Simulation summary

formula  system  theory  remark  O K-edge absorption intensity at the top of peak 1 of 4 (as a cross section) [Mb]  O K-edge XAS peak cross-section (peak 2 of 4) [Mb]  σ_abs at the 3rd of 4 O K-edge peaks [Mb]  σ_peak (O K-edge, peak 4 of 4) [Mb]
amorphous InGaZnO4  O atom (neighbours Zn at 1.98 Å (which has 4 O), In at 2.08 Å (5 O), In at 2.13 Å (4 O), Ga at 2.32 Å (4 O); 2.23 Å from the defect) at an O vacancy (charge 0; the missing O was bonded to 1 In, 2 Ga and 1 Zn; nearest metals Ga at 1.5 Å, Ga at 1.7 Å, Zn at 2.2 Å, In at 2.4 Å and Ga at 3.5 Å), 1 eV broadening, energy scale calibrated to ZnO's measured peak  r²SCAN with half a core hole  not checked against measurements; a learned potential made the glass  1.16  0.76  0.88  0.72